Computed values

We ran r²SCAN+rVV10 on F6O2SbV (space group P-1) and found that its hole DOS effective mass is 19 m0, its hole effective density of states (Nv) at room temperature is 2.1e+21 per cm³ and its energy separation between the two highest valence bands is 0.19 eV.
When As2OS2 (space group P-1) is calculated with r²SCAN+rVV10, the hole DOS effective mass is 1.9 m0, the hole effective density of states (Nv) at room temperature is 6.7e+19 per cm³ and the energy separation between the two highest valence bands is 0.22 eV.
When F8O2V2Zn (space group P-1) is calculated with r²SCAN+rVV10, the hole DOS effective mass is 9.7 m0, the hole effective density of states (Nv) at room temperature is 7.5e+20 per cm³ and the energy separation between the two highest valence bands is 0.02 eV.
When C2H3KS3 (space group P21/c) is calculated with r²SCAN+rVV10, the hole DOS effective mass is 12 m0, the hole effective density of states (Nv) at room temperature is 1e+21 per cm³ and the energy separation between the two highest valence bands is 0.00 eV.
We ran r²SCAN+rVV10 on SrSnBr4 (space group C2/m) and found that its hole DOS effective mass is 2.0 m0, its hole effective density of states (Nv) at room temperature is 7.2e+19 per cm³ and its energy separation between the two highest valence bands is 1.26 eV.
We ran r²SCAN+rVV10 on Br6HfPu (space group C2/m) and found that its hole DOS effective mass is 6.1 m0, its hole effective density of states (Nv) at room temperature is 3.8e+20 per cm³ and its ΔE to next VB (same spin) is 0.24 eV.
When CaPO3F·2H2O (space group P-1) is calculated with r²SCAN+rVV10, the hole DOS effective mass is 12 m0, the hole effective density of states (Nv) at room temperature is 1e+21 per cm³ and the energy separation between the two highest valence bands is 0.07 eV.
When Mn(H2PO4)2·2H2O (space group P21/c) is calculated with r²SCAN+U+rVV10, the hole DOS effective mass is 17 m0, the hole effective density of states (Nv) at room temperature is 1.8e+21 per cm³ and the ΔE to next VB (same spin) is 0.01 eV.
When H4RaS3 (space group Pmc21) is calculated with r²SCAN+rVV10, the hole DOS effective mass is 3.8 m0, the hole effective density of states (Nv) at room temperature is 1.8e+20 per cm³ and the energy separation between the two highest valence bands is 0.00 eV.
When UTe2I2 (space group C2/m) is calculated with r²SCAN+rVV10, the hole DOS effective mass is 8.0 m0, the hole effective density of states (Nv) at room temperature is 5.7e+20 per cm³ and the ΔE to next VB (same spin) is 0.00 eV.
When AcI2Cl (space group Cmcm) is calculated with r²SCAN+rVV10, the hole DOS effective mass is 4.5 m0, the hole effective density of states (Nv) at room temperature is 2.4e+20 per cm³ and the energy separation between the two highest valence bands is 0.00 eV.
When C8H7O2RbTe (space group P21/c) is calculated with r²SCAN+rVV10, the hole DOS effective mass is 4.0 m0, the hole effective density of states (Nv) at room temperature is 2e+20 per cm³ and the energy separation between the two highest valence bands is 0.00 eV.
We ran r²SCAN+rVV10 on BrSeY (space group Pmmn) and found that its hole DOS effective mass is 1.9 m0, its hole effective density of states (Nv) at room temperature is 6.4e+19 per cm³ and its energy separation between the two highest valence bands is 0.03 eV.
We ran r²SCAN+rVV10 on ZrSnS3 (space group P21/m) and found that its hole DOS effective mass is 0.74 m0, its hole effective density of states (Nv) at room temperature is 1.6e+19 per cm³ and its energy separation between the two highest valence bands is 0.63 eV.
When 4H-BaRuO3 (space group P63/mmc) is calculated with hybrid DFT (HSE06), the hole DOS effective mass is 6.1 m0 and the hole effective density of states (Nv) at room temperature is 3.8e+20 per cm³.
When Cl6CrV2 (space group P-1) is calculated with r²SCAN+U+rVV10, the hole DOS effective mass is 9.3 m0, the hole effective density of states (Nv) at room temperature is 7.2e+20 per cm³ and the ΔE to next VB (same spin) is 0.27 eV.
We ran r²SCAN+rVV10 on VS2Br2 (space group C2/m) and found that its hole DOS effective mass is 7.3 m0, its hole effective density of states (Nv) at room temperature is 5e+20 per cm³ and its ΔE to next VB (same spin) is 0.00 eV.
We ran r²SCAN+rVV10 on TlS3Br (space group P-1) and found that its hole DOS effective mass is 2.0 m0, its hole effective density of states (Nv) at room temperature is 7e+19 per cm³ and its energy separation between the two highest valence bands is 0.00 eV.
When Ga2Br2Cl (space group P-1) is calculated with r²SCAN+rVV10, the hole DOS effective mass is 1.1 m0, the hole effective density of states (Nv) at room temperature is 2.7e+19 per cm³ and the energy separation between the two highest valence bands is 0.74 eV.
When Ni2O7Se2 (space group Cm) is calculated with r²SCAN+U+rVV10, the hole DOS effective mass is 7.6 m0, the hole effective density of states (Nv) at room temperature is 5.2e+20 per cm³ and the ΔE to next VB (same spin) is 0.03 eV.
When β-Hg2MoO4 (space group P21/c) is calculated with r²SCAN+rVV10, the hole DOS effective mass is 1.1 m0, the hole effective density of states (Nv) at room temperature is 3e+19 per cm³ and the energy separation between the two highest valence bands is 0.02 eV.
We ran r²SCAN+rVV10 on PtTeIBr (space group P21/m) and found that its hole DOS effective mass is 0.61 m0, its hole effective density of states (Nv) at room temperature is 1.2e+19 per cm³ and its energy separation between the two highest valence bands is 0.49 eV.
When C14H11O4Rb (space group C2/c) is calculated with r²SCAN+rVV10, the hole DOS effective mass is 4.7 m0, the hole effective density of states (Nv) at room temperature is 2.6e+20 per cm³ and the energy separation between the two highest valence bands is 0.00 eV.
We ran r²SCAN+rVV10 on MnSb4Se7 (space group Cm) and found that its hole DOS effective mass is 0.58 m0, its hole effective density of states (Nv) at room temperature is 1.1e+19 per cm³ and its ΔE to next VB (same spin) is 0.17 eV.